Calculated properties

CuAg3Ge4P4S4 in R3m was studied in HSE06 hybrid DFT (remark: doubtful: it includes the strain energy of another functional's geometry), where its mixing energy relative to CuGePS and AgGePS in the R3m structure equals 14.89 meV per atom.